DFT results

Task: estimate the HISS result for LaNiPdAs2 in I-4m2.
Answer: calculated bandgap 0.0 eV

Experiment gives InSn (phase not stated) at ambient pressure a band gap of 0 eV (a metal, no gap).
Q: What does HSE06 hybrid DFT give for InSn in P4/mmm, no. 123 (at p = 2 GPa)?
A: The calculated bandgap is 0.0 eV.

Task: estimate the HSE06 hybrid DFT result for BeCdSi<sub>2</sub>As<sub>4</sub> in I-4, no. 82 (-1.5% [001] uniaxial strain).
Answer: calculated bandgap 1.8 eV

Task: estimate the DFT (PBEsol) result for CaMgAgY in F-43m, no. 216 (+1.2% [110] uniaxial strain).
Answer: calculated bandgap 0.0 eV